Calculated properties

Calculations on the (0001) surface plane of SnO2 (tin dioxide) (P3221, trigonal) (6.3 Å thick film) with MS2 (remark: doubtful: it includes the strain energy of another functional's geometry) yield a surface energy γ of 0.82 J/m².